First-principles data

RbCaCO3F [P-6m2], (11-20) surface, t_film = 12.8 Å by SevenNet-0 (machine-learned potential) → surface energy 0.39 J/m2
Ti2IrSi2 [C2/m], Ru substituting for Ir, 1 in 6 by DFT-HSE06 (remark: doubtful: it includes the strain energy of another functional's geometry) → substitution energy 0.41 eV
AgCu2GaS4 [I-42m] by DFT-r2SCAN → density of states within about 0.4 eV of the Fermi level 0.608 states/eV per atom
Ge3O4 [Pbam], (010) surface, t_film = 8.4 Å by DFT (LDA) (remark: doubtful: it includes the strain energy of another functional's geometry) → surface energy 0.51 J/m2
CdZn3S4 [R3m], neutral zinc vacancy (site 1 of 3), 32-site supercell, all Δμ = 0 relative to the elemental phases by PET-OMAD-S (machine-learned potential) → formation energy 3.97 eV
W2STe3 [Pmn21], chlorine incorporated on the sulfur sublattice, on 1 of 4 sublattice sites by vdW-DF3-opt1 (remark: doubtful: it includes the strain energy of another functional's geometry) → substitution energy 1.39 eV
tetragonal GdNbO4, (101) surface, t_film = 14.2 Å by PET-OMat-S (machine-learned potential) → surface energy 0.93 J/m2
Zr2FePt9 [P4/mmm] by DFT-PBEsol (remark: not the ground state) → density of states within about 0.4 eV of the Fermi level 0.627 states/eV per atom, spin polarisation near the Fermi level -29.81 %, largest spin moment on one atom 3.467 μB